[r2SCAN meta-GGA] Ba2 O5 Sc2 in Pc: net magnetic moment μ = 0.00 μB per atom
[r2SCAN meta-GGA] Al1 Br1 C2 Nb2 Sc2 in P63/mmc: V/N = 15.5 Å3/atom
[r²SCAN+U] CaFeO4 (calcium ferrate(VI)) in I41/amd: theoretical density = 3.27 g/cm³, ΔE vs. competing phases = 224 meV per atom
[HSE06 hybrid DFT] SrTeO3 (strontium tellurite) in P21/m: theoretical minimum direct band gap = 3.17 eV